First-principles data

We ran HSE06 on 1:2 ordered perovskite barium cobalt tantalate and found that its computed band gap is 3.70 eV. When Mg$_{5}$Au$_{4}$Ga$_{4}$ intermetallic (space group I4/m) is calculated with r2SCAN, the density ρ is 8.17 g/cm3. When radium zinc arsenide (RaZn$_{2}$As$_{2}$) (space group I4/mmm) is calculated with r2SCAN, the number of electrons in occupied 3d states per Zn atom is 10, the occupied Zn 3d band centre relative to the VBM is -7.47 eV, the number of electrons in occupied 4s states per As atom is 1.8, the occupied As 4s band centre relative to the VBM is -10.74 eV, the number of electrons in occupied 4p states per As atom is 4.8 and the occupied As 4p band centre relative to the VBM is -2.68 eV. When ZrMnGa$_{5}$ intermetallic (space group P4/mmm) is calculated with r2SCAN, the DOS at the Fermi level is 0.27 per eV per atom. When HfCu$_{4}$In intermetallic (space group F$\bar{4}$3m) is calculated with r2SCAN, the free-carrier plasma frequency is 3.88 eV, the square root of the mean-square Fermi velocity is 4.06 ×10⁵ m/s and the bulk resistivity × electron mean free path is 14.3 ×10⁻¹⁶ Ω m². When VMn2As4 (space group C2/m) is calculated with r2SCAN, the number of electrons in occupied 3d states per V atom is 3.9, the barycentre of the filled part of the V 3d band referenced to the Fermi energy is -1.93 eV, the number of electrons in occupied 3d states per Mn atom is 5.7, the barycentre of the filled part of the Mn 3d band referenced to the Fermi energy is -2.94 eV, the number of electrons in occupied 4s states per As atom is 1.7 and the barycentre of the filled part of the As 4s band referenced to the Fermi energy is -11.10 eV. We ran r2SCAN on rubidium rhenium fluoride (Rb$_{2}$ReF$_{6}$) (space group P$\bar{3}$m1) and found that its mean atoms-in-molecules (AIM) charge on Rb is 0.93 e, its mean atoms-in-molecules (AIM) charge on Re is 2.51 e and its mean atoms-in-molecules (AIM) charge on F is -0.73 e. When Ag2MgGeO4 (space group I-4) is calculated with r2SCAN, the electron density-of-states effective mass is 0.31 m_0, the N$_{C}$ (300 K) is 4.4e+18 cm⁻³, the energy difference between the first and second conduction bands is 4.72 eV, the valence-band hole effective mass is 3.4 m_0, the hole density-of-states effective mass is 12 m_0 and the N$_{v}$ at 300 K is 9.8e+20 cm⁻³. When V$_{3}$Ru$_{5}$ intermetallic (space group Cmmm) is calculated with r2SCAN, the computed band gap is 0.00 eV. When langasite-type Ga$_{5}$HfLa$_{3}$O$_{14}$ is calculated with r2SCAN, the ∂E$_{g}$/∂p is 39.9 meV/GPa, the computed band gap volume deformation potential is -5.38 eV, the computed direct-gap volume deformation potential a$_{V}$ is -4.62 eV and the modulus of hydrostatic compression is 135 GPa. When PdAg4Au5 (space group P-1) is calculated with r2SCAN, the 4d-projected local density of states at the Fermi level per eV per palladium atom is 0.33, the 4d-projected local density of states at the Fermi level per eV per silver atom is 0.040 and the 5d-projected local density of states at the Fermi level per eV per gold atom is 0.085. When nickel cobalt rhodium oxide (NiCo$_{2}$RhO$_{6}$) (space group R3) is calculated with r²SCAN+U, the ρλ figure of merit along the worst transport axis is 107 ×10⁻¹⁶ Ω m² and the transport spin polarisation is 100 %.